First-principles data

a-InGaZnO4 (low density, 4.75 g/cc), Ga atom (neighbours O at 1.83, 1.86 and 1.91 Å; nearest metal Ga at 3.18 Å; 2.68 Å from the defect) with the most spin in its sphere at an O vacancy holding one H (charge 0; as H on metal; the missing O was bonded to 2 Ga and 1 Zn; nearest metals Zn at 1.7 Å, Ga at 1.7 Å, Ga at 2.7 Å, Ga at 3.6 Å and In at 3.8 Å) | LAK on r²SCAN geometries (remark: a learned potential made the glass; it may ionize in a larger cell; this form is never the stable one in HSE06) | integrated s spin density within the atom's PAW sphere 0.097 electrons | p-orbital spin population in the atom's PAW sphere 0.075 electrons | d component of the site-projected spin magnetisation (PAW sphere) 0.006 electrons